Simulation summary

* CdSO3 [R-3]: DFT (r2SCAN) formation energy -1.35 eV/atom
* Cs$_3$CeAc$_2$O$_6$ [#12]: r²SCAN+U site moments (Ce) 0.93 μB